## amorphous indium-zinc oxide (1:3 In:Zn), O atom (bonded to 1 In and 3 Zn; 2.22 Å from the defect) at interstitial H (charge +1; as a hydroxyl; nearest metals Zn at 2.3 Å, Zn at 2.4 Å, Zn at 2.5 Å, Zn at 2.6 Å and Zn at 2.7 Å)
DFT (r2SCAN) results
remark: such values missed their lab check; a learned potential made the glass; the sign means little, as η is near 1
quadrupole coupling C_Q of ¹⁷O: -3.51 MHz
field-gradient asymmetry η: 0.97

## amorphous In-Ga-Zn oxide (In:Ga:Zn = 2:1:1), O atom (bonded to 2 In and 2 Zn; 3.48 Å from the defect) at interstitial H (charge -1; as H on metal; nearest metals Zn at 1.7 Å, In at 1.9 Å, In at 2.6 Å, Zn at 2.7 Å and In at 3.0 Å)
HSE06 on r²SCAN geometries results
remark: such values missed their lab check; a learned potential made the glass; usually not the lowest form at this charge
quadrupole coupling C_Q of ¹⁷O: -2.31 MHz

## amorphous indium-gallium oxide (3:1 In:Ga), O atom (bonded to 3 In and 1 Ga at 1.91 to 2.28 Å), pristine, quenched model 2
LAK on r²SCAN geometries results
remark: such values missed their lab check; a learned potential made the glass
quadrupole coupling C_Q of ¹⁷O: 2.69 MHz

## amorphous InGaZnO4 of low density (5.53 g/cm³), O atom (bonded to 2 In and 1 Ga at 1.88 to 2.16 Å), defect-free, quenched sample 3
LAK on r²SCAN geometries results
remark: such values missed their lab check; a learned potential made the glass
quadrupole coupling C_Q of ¹⁷O: 4.52 MHz

## amorphous indium-gallium oxide (1:5 In:Ga), O atom (bonded to 1 In and 2 Ga; 3.44 Å from the defect) at an O vacancy holding one H (charge +1; as H on metal; the missing O was bonded to 1 In and 2 Ga; nearest metals Ga at 1.8 Å, In at 2.2 Å, Ga at 2.3 Å, Ga at 3.4 Å and Ga at 3.7 Å)
DFT (r2SCAN) results
remark: such values missed their lab check; a learned potential made the glass
quadrupole coupling C_Q of ¹⁷O: 4.67 MHz
field-gradient asymmetry η: 0.21

## amorphous indium-zinc oxide (5:1 In:Zn), O atom (bonded to 3 In and 1 Zn at 2.08 to 2.37 Å), pristine, quenched model 1
DFT (r2SCAN) results
remark: such values missed their lab check; a learned potential made the glass
quadrupole coupling C_Q of ¹⁷O: 1.28 MHz
field-gradient asymmetry η: 0.87

## amorphous gallium-zinc oxide (1:2 Ga:Zn), O atom (bonded to 2 Ga and 2 Zn; 2.68 Å from the defect) at interstitial H (charge -1; as H on metal; nearest metals Zn at 1.6 Å, Zn at 1.8 Å, Ga at 2.8 Å, Ga at 2.9 Å and Ga at 3.1 Å)
DFT (r2SCAN) results
remark: such values missed their lab check; a learned potential made the glass; usually not the lowest form at this charge
quadrupole coupling C_Q of ¹⁷O: 2.58 MHz
field-gradient asymmetry η: 0.39

## amorphous 1:2:1 indium-gallium-zinc oxide, O atom (bonded to 2 In and 1 Ga at 1.83 to 2.13 Å), pristine, quenched model 2
LAK on r²SCAN geometries results
remark: such values missed their lab check; a learned potential made the glass
quadrupole coupling C_Q of ¹⁷O: 4.62 MHz

## amorphous 2:1:3 indium-gallium-zinc oxide, O atom (bonded to 1 In, 1 Ga and 1 Zn; 3.20 Å from the defect) at interstitial H (charge +1; as a hydroxyl; nearest metals Zn at 2.3 Å, Zn at 2.4 Å, Ga at 2.5 Å, In at 2.9 Å and In at 2.9 Å)
HSE06 on r²SCAN geometries results
remark: such values missed their lab check; a learned potential made the glass
quadrupole coupling C_Q of ¹⁷O: 5.91 MHz

## amorphous 3:1:2 indium-gallium-zinc oxide, O atom (bonded to 3 In and 1 Zn at 1.94 to 2.33 Å), pristine, quenched model 7
r²SCAN with semicore states results
remark: such values missed their lab check; a learned potential made the glass
quadrupole coupling C_Q of ¹⁷O: -3.36 MHz

## amorphous In-Ga-Zn oxide (In:Ga:Zn = 2:2:1), O atom (bonded to 2 In and 1 Zn; to 3 In and 1 Zn without the defect; 2.08 Å from the defect) at interstitial H (charge -1; as a hydroxyl; nearest metals Ga at 2.4 Å, In at 2.4 Å, Zn at 2.5 Å, Zn at 2.7 Å and In at 3.1 Å)
DFT (r2SCAN) results
remark: such values missed their lab check; a learned potential made the glass; metals trap two of the electrons, and in HSE06 such forms are almost never as stable as charge +1; includes a lasting rearrangement of the glass
quadrupole coupling C_Q of ¹⁷O: 3.88 MHz
field-gradient asymmetry η: 0.57

## amorphous In-Ga oxide (In:Ga = 2:1), O atom (bonded to 3 In at 2.08 to 2.26 Å), defect-free, quenched sample 2
LAK on r²SCAN geometries results
remark: such values missed their lab check; a learned potential made the glass
quadrupole coupling C_Q of ¹⁷O: 4.92 MHz

## amorphous In-Ga-Zn oxide (In:Ga:Zn = 1:1:2), O atom (neighbours Ga at 1.84 Å (which has 4 O), Ga at 1.85 Å (3 O), In at 2.13 Å (6 O); 2.73 Å from the defect) at an O vacancy holding one H (charge +1; as H on metal; the missing O was bonded to 2 Ga and 1 Zn; nearest metals Ga at 1.8 Å, Ga at 2.1 Å, Ga at 3.2 Å, Zn at 3.4 Å and Zn at 3.4 Å)
LAK on r²SCAN geometries results
remark: such values missed their lab check; a learned potential made the glass; includes a lasting rearrangement of the glass
quadrupole coupling C_Q of ¹⁷O: 5.61 MHz
field-gradient asymmetry η: 0.25

## amorphous In-Ga-Zn oxide (In:Ga:Zn = 1:3:6), O atom (bonded to 1 Ga and 2 Zn; to 1 Ga and 3 Zn without the defect; 2.98 Å from the defect) at interstitial H (charge +1; as a hydroxyl; nearest metals Zn at 2.4 Å, Ga at 2.5 Å, Zn at 2.6 Å, Zn at 2.8 Å and Zn at 2.9 Å)
HSE06 on r²SCAN geometries results
remark: such values missed their lab check; a learned potential made the glass
quadrupole coupling C_Q of ¹⁷O: 3.99 MHz

## amorphous indium-zinc oxide (2:1 In:Zn), O atom (bonded to 3 In and 1 Zn; to 4 In without the defect; 3.63 Å from the defect) at interstitial H (charge -1; as a hydroxyl; nearest metals Zn at 2.2 Å, In at 2.6 Å, Zn at 2.9 Å, In at 3.1 Å and In at 3.1 Å)
HSE06 on r²SCAN geometries results
remark: such values missed their lab check; a learned potential made the glass; the structure isn't a minimum in HSE06; it may ionize in a larger cell; metals trap two of the electrons, and in HSE06 such forms are almost never as stable as charge +1; includes a lasting rearrangement of the glass
quadrupole coupling C_Q of ¹⁷O: 2.38 MHz

## amorphous indium-zinc oxide (1:1 In:Zn), O atom (bonded to 1 In and 3 Zn; 2.86 Å from the defect) at interstitial H (charge +1; as a hydroxyl; nearest metals Zn at 2.5 Å, Zn at 2.5 Å, In at 2.8 Å, In at 2.9 Å and In at 3.1 Å)
LAK on r²SCAN geometries results
remark: such values missed their lab check; a learned potential made the glass
quadrupole coupling C_Q of ¹⁷O: -2.20 MHz

## amorphous gallium-zinc oxide (1:5 Ga:Zn), O atom (bonded to 1 Ga and 3 Zn; 2.95 Å from the defect) at an O vacancy (charge 0; the missing O was bonded to 2 Ga and 1 Zn; nearest metals Ga at 1.4 Å, Ga at 1.6 Å, Zn at 1.7 Å, Zn at 3.3 Å and Zn at 3.4 Å)
LAK on r²SCAN geometries results
remark: such values missed their lab check; a learned potential made the glass
quadrupole coupling C_Q of ¹⁷O: -3.12 MHz

## amorphous In-Ga-Zn oxide (In:Ga:Zn = 1:3:2), O atom (bonded to 2 Ga and 1 Zn; 3.84 Å from the defect) at an O vacancy holding two H (charge +2; as one H on metal and a hydroxyl; the missing O was bonded to 1 In, 1 Ga and 2 Zn; nearest metals Ga at 1.7 Å, Zn at 2.1 Å, Zn at 2.3 Å, In at 2.8 Å and Ga at 3.5 Å)
HSE06 on r²SCAN geometries results
remark: such values missed their lab check; a learned potential made the glass
quadrupole coupling C_Q of ¹⁷O: 5.63 MHz

## amorphous In2O3, O atom (bonded to 3 In at 2.12 to 2.15 Å), pristine, quenched model 2
r²SCAN with semicore states results
remark: such values missed their lab check; a learned potential made the glass
quadrupole coupling C_Q of ¹⁷O: 4.61 MHz

## amorphous 3:1:1 indium-gallium-zinc oxide, O atom (bonded to 2 In and 1 Zn; 2.52 Å from the defect) at interstitial H (charge -1; as H on metal; nearest metals Zn at 1.7 Å, In at 1.9 Å, Zn at 2.3 Å, In at 2.7 Å and In at 3.3 Å)
LAK on r²SCAN geometries results
remark: such values missed their lab check; a learned potential made the glass; usually not the lowest form at this charge; includes a lasting rearrangement of the glass
quadrupole coupling C_Q of ¹⁷O: 3.43 MHz

## amorphous In-Ga-Zn oxide (In:Ga:Zn = 4:1:1), O atom (bonded to 2 In and 1 Ga; 2.25 Å from the defect) at interstitial H (charge +1; as a hydroxyl; nearest metals In at 2.5 Å, In at 2.6 Å, In at 2.8 Å, Ga at 3.1 Å and In at 3.1 Å)
HSE06 on r²SCAN geometries results
remark: such values missed their lab check; a learned potential made the glass
quadrupole coupling C_Q of ¹⁷O: 4.47 MHz

## amorphous Ga2O3, O atom (bonded to 3 Ga; 2.70 Å from the defect) at an O vacancy holding one H (charge -1; as H on metal; the missing O was bonded to 3 Ga; nearest metals Ga at 1.1 Å, Ga at 1.6 Å, Ga at 2.5 Å, Ga at 3.1 Å and Ga at 3.4 Å)
DFT (r2SCAN) results
remark: such values missed their lab check; a learned potential made the glass; metals trap two of the electrons, and in HSE06 such forms are almost never as stable as charge +1
quadrupole coupling C_Q of ¹⁷O: 5.80 MHz
field-gradient asymmetry η: 0.28

## amorphous 2:1:2 indium-gallium-zinc oxide, O atom (of a hydroxyl; neighbours Zn at 1.91 Å (which has 4 O), Zn at 2.03 Å (4 O), In at 2.28 Å (6 O); H at 1.017 Å; 1.02 Å from the defect) at interstitial H (charge -1; as a hydroxyl; nearest metals Zn at 2.4 Å, In at 2.5 Å, Zn at 2.7 Å, Zn at 2.7 Å and In at 2.9 Å)
DFT (r2SCAN) results
remark: such values missed their lab check; a learned potential made the glass; metals trap two of the electrons, and in HSE06 such forms are almost never as stable as charge +1; includes a lasting rearrangement of the glass
quadrupole coupling C_Q of ¹⁷O: -4.50 MHz
field-gradient asymmetry η: 0.86

## amorphous gallium-zinc oxide (5:1 Ga:Zn), O atom (bonded to 3 Ga and 1 Zn; 3.23 Å from the defect) at interstitial H (charge -1; as H on metal; nearest metals Zn at 1.7 Å, Ga at 1.7 Å, Zn at 3.1 Å, Ga at 3.2 Å and Zn at 3.2 Å)
DFT (r2SCAN) results
remark: such values missed their lab check; a learned potential made the glass; usually not the lowest form at this charge; includes a lasting rearrangement of the glass
quadrupole coupling C_Q of ¹⁷O: -2.14 MHz
field-gradient asymmetry η: 0.87